First-principles data

At the r2SCAN level, AgMg2InS4 (Pmn21, orthorhombic) shows an incompressibility of 59 GPa.